Simulation summary

Compound; Space group; Theory; Remark; Alloy formation enthalpy from the Immm parent compounds ZrAsSe and ZrBiSe [meV/atom]
Zr4BiAs3Se4; #8; AM05; doubtful: it includes the strain energy of another functional's geometry; 7.965